aluminum selenide (Al$_{2}$Se$_{3}$) (space group Cmc2$_{1}$) / DD-r2SCANH / calculated E$_{g}$ 3.24 eV [experimental value: Al2Se3 (α): band gap = 3.1 eV]